{"compound": "initially clean W(110) after adsorption of 10.6 H atoms per nm²", "system": "removal of one surface atom as W(g), 0.85 nm² surface cell", "method": "rev-vdW-DF2//r²SCAN+rVV10", "remark": "not checked against measurements; an upper bound", "ΔE_removal at the most favorable site found, with any ligands drawn from the surface [eV]": 10.12}
{"compound": "In-Ga-Zn oxide (amorphous, 1:2:1 metal atomic ratio)", "system": "H atom (neighbours Zn at 1.64 Å (which has 3 O), Zn at 1.73 Å (3 O); nearest O at 2.76 and 2.88 Å) at an O vacancy holding one H (charge 0; as H on metal; the missing O was bonded to 1 In and 2 Zn; nearest metals Zn at 1.8 Å, Zn at 1.8 Å, In at 2.6 Å, Ga at 3.3 Å and Ga at 3.7 Å)", "method": "r2SCAN", "remark": "a learned potential made the glass; this form is never the stable one in HSE06", "s-orbital spin population in the atom's PAW sphere [electrons]": 0.010}